First-principles data

- KSb(BO3)2 [R-3c]: r2SCAN formation energy from the elements -2.2 eV atom⁻¹
- Zn3PCl3 [Pm]: r2SCAN+rVV10 formation energy from the elements -1.0 eV atom⁻¹
- Be6Fe2O9 [Cm]: r2SCAN+U formation energy from the elements -2.5 eV atom⁻¹
- MoFe2Co2Be18 [Fd-3m]: r2SCAN formation energy from the elements -0.1 eV atom⁻¹
- YNiAs [P63/mmc]: r2SCAN formation energy from the elements -1.2 eV atom⁻¹
- CdNiFe4O8 [R3m]: r2SCAN+U formation energy from the elements -1.6 eV atom⁻¹
- HfCoGe [Pnma]: r2SCAN formation energy from the elements -0.6 eV atom⁻¹
- LiInSe2 [P-3m1]: HSEsol formation energy from the elements -0.9 eV atom⁻¹
- MgAlH4(BH4) [P2]: r2SCAN+rVV10 formation energy from the elements -0.1 eV atom⁻¹
- Gd2AlGe6 [C2/m]: r2SCAN formation energy from the elements -0.4 eV atom⁻¹
- Ti2SnN [P63/mmc]: r2SCAN formation energy from the elements -1.2 eV atom⁻¹
- Cs4FeO2I2 [Immm]: r2SCAN+rVV10 formation energy from the elements -1.5 eV atom⁻¹